Calculated properties

pair of neutral Mo and In atoms in vacuum, in the lowest electronic state located; scalar-relativistic r²SCAN; energy of the next electron configuration found above the lowest (0.35 Å apart): 0.19 eV; energy of the next electron configuration found above the lowest (0.4 Å apart): 0.83 eV; energy of the next electron configuration found above the lowest (0.45 Å apart): 0.86 eV; energy of the next electron configuration found above the lowest (0.5 Å apart): 0.64 eV; energy of the next electron configuration found above the lowest (0.6 Å apart): 0.94 eV; energy of the next electron configuration found above the lowest (0.7 Å apart): 0.61 eV
pair of neutral Ne and Ta atoms in vacuum, in the lowest electronic state located; scalar-relativistic r²SCAN; energy of the next electron configuration found above the lowest (0.25 Å apart): 0.86 eV; energy of the next electron configuration found above the lowest (0.3 Å apart): 0.43 eV; energy of the next electron configuration found above the lowest (0.35 Å apart): 0.20 eV; energy of the next electron configuration found above the lowest (0.4 Å apart): 0.22 eV; energy of the next electron configuration found above the lowest (0.45 Å apart): 0.25 eV; energy of the next electron configuration found above the lowest (0.5 Å apart): 0.34 eV
pair of neutral C and Cd atoms in vacuum, in the lowest electronic state located; scalar-relativistic r²SCAN; energy of the next electron configuration found above the lowest (0.15 Å apart): 0.71 eV; energy of the next electron configuration found above the lowest (0.2 Å apart): 0.72 eV; energy of the next electron configuration found above the lowest (0.25 Å apart): 0.24 eV; energy of the next electron configuration found above the lowest (0.3 Å apart): 0.42 eV; energy of the next electron configuration found above the lowest (0.35 Å apart): 1 eV; energy of the next electron configuration found above the lowest (0.5 Å apart): 0.42 eV
Ne + Ne system (two neutral atoms in free space), in the lowest electronic state located; scalar-relativistic r²SCAN; energy of the next electron configuration found above the lowest (0.45 Å apart): 0.15 eV; energy of the next electron configuration found above the lowest (0.5 Å apart): 0.32 eV; energy of the next electron configuration found above the lowest (0.6 Å apart): 0.60 eV; energy of the next electron configuration found above the lowest (0.7 Å apart): 0.84 eV; energy of the next electron configuration found above the lowest (1 Å apart): 0.10 eV
pair of neutral V and Rb atoms in vacuum, in the lowest electronic state located; scalar-relativistic r²SCAN; energy of the next electron configuration found above the lowest (0.25 Å apart): 0.14 eV; energy of the next electron configuration found above the lowest (0.3 Å apart): 0.14 eV; energy of the next electron configuration found above the lowest (0.35 Å apart): 0.45 eV; energy of the next electron configuration found above the lowest (0.4 Å apart): 0.12 eV; energy of the next electron configuration found above the lowest (0.45 Å apart): 0.21 eV; energy of the next electron configuration found above the lowest (0.5 Å apart): 0.67 eV
pair of neutral O and Ar atoms in vacuum, in the lowest electronic state located; scalar-relativistic r²SCAN; energy of the next electron configuration found above the lowest (2.8 Å apart): 0.12 eV
pair of neutral He and Pt atoms in vacuum, in the lowest electronic state located; scalar-relativistic r²SCAN; energy of the next electron configuration found above the lowest (1.5 Å apart): 0.82 eV; energy of the next electron configuration found above the lowest (1.6 Å apart): 0.47 eV; energy of the next electron configuration found above the lowest (1.8 Å apart): 0.06 eV; energy of the next electron configuration found above the lowest (2 Å apart): 0.06 eV; energy of the next electron configuration found above the lowest (2.2 Å apart): 0.06 eV; energy of the next electron configuration found above the lowest (2.4 Å apart): 0.05 eV
an isolated pair of neutral Ni and Re atoms, lowest electronic state found; scalar-relativistic r²SCAN; energy of the next electron configuration found above the lowest (1.5 Å apart): 0.47 eV; energy of the next electron configuration found above the lowest (1.6 Å apart): 0.64 eV; energy of the next electron configuration found above the lowest (1.8 Å apart): 0.79 eV
an isolated pair of neutral He and Al atoms, lowest electronic state found; scalar-relativistic r²SCAN; energy of the next electron configuration found above the lowest (2.6 Å apart): 0.37 eV; energy of the next electron configuration found above the lowest (2.8 Å apart): 0.25 eV
an isolated pair of neutral Ru and Xe atoms, lowest electronic state found; scalar-relativistic r²SCAN; energy of the next electron configuration found above the lowest (0.35 Å apart): 0.92 eV; energy of the next electron configuration found above the lowest (0.4 Å apart): 0.98 eV; energy of the next electron configuration found above the lowest (0.5 Å apart): 0.68 eV; energy of the next electron configuration found above the lowest (0.6 Å apart): 0.15 eV; energy of the next electron configuration found above the lowest (0.7 Å apart): 0.17 eV; energy of the next electron configuration found above the lowest (1.2 Å apart): 0.34 eV
pair of neutral Ne and Cu atoms in vacuum, in the lowest electronic state located; scalar-relativistic r²SCAN; energy of the next electron configuration found above the lowest (0.15 Å apart): 0.87 eV; energy of the next electron configuration found above the lowest (0.7 Å apart): 0.40 eV; energy of the next electron configuration found above the lowest (0.8 Å apart): 0.07 eV; energy of the next electron configuration found above the lowest (0.9 Å apart): 0.70 eV
pair of neutral Cu and Tc atoms in vacuum, in the lowest electronic state located; scalar-relativistic r²SCAN; energy of the next electron configuration found above the lowest (0.3 Å apart): 0.39 eV; energy of the next electron configuration found above the lowest (0.35 Å apart): 0.13 eV; energy of the next electron configuration found above the lowest (0.4 Å apart): 0.09 eV; energy of the next electron configuration found above the lowest (0.45 Å apart): 0.35 eV; energy of the next electron configuration found above the lowest (0.5 Å apart): 0.08 eV; energy of the next electron configuration found above the lowest (1.2 Å apart): 0.58 eV
pair of neutral Se and Kr atoms in vacuum, in the lowest electronic state located; scalar-relativistic r²SCAN; energy of the next electron configuration found above the lowest (0.3 Å apart): 0.92 eV; energy of the next electron configuration found above the lowest (0.35 Å apart): 0.95 eV; energy of the next electron configuration found above the lowest (0.4 Å apart): 0.30 eV; energy of the next electron configuration found above the lowest (0.5 Å apart): 0.95 eV; energy of the next electron configuration found above the lowest (0.6 Å apart): 0.93 eV; energy of the next electron configuration found above the lowest (0.7 Å apart): 0.54 eV
pair of neutral Sb and Re atoms in vacuum, in the lowest electronic state located; scalar-relativistic r²SCAN; energy of the next electron configuration found above the lowest (0.4 Å apart): 0.42 eV; energy of the next electron configuration found above the lowest (0.45 Å apart): 0.85 eV; energy of the next electron configuration found above the lowest (1.4 Å apart): 0.38 eV; energy of the next electron configuration found above the lowest (1.6 Å apart): 0.10 eV; energy of the next electron configuration found above the lowest (1.8 Å apart): 0.61 eV; energy of the next electron configuration found above the lowest (2 Å apart): 0.41 eV
pair of neutral Cu and Os atoms in vacuum, in the lowest electronic state located; scalar-relativistic r²SCAN; energy of the next electron configuration found above the lowest (2 Å apart): 0.02 eV; energy of the next electron configuration found above the lowest (2.2 Å apart): 0.01 eV
pair of neutral Ne and Na atoms in vacuum, in the lowest electronic state located; scalar-relativistic r²SCAN; energy of the next electron configuration found above the lowest (0.7 Å apart): 0.67 eV